DFT results

RPBE at r2SCAN's lattice predicts that interstitial H paired with a substitutional N impurity at the C site (H_i–N_C) in 3C-carborundum (3C polytype, charge 0, C2v symmetry) has an average distance between the defect H atom and 2 neighboring Si atoms of 1.717 angstrom and an average distance between the defect N atom and 2 neighboring Si atoms of 1.860 angstrom.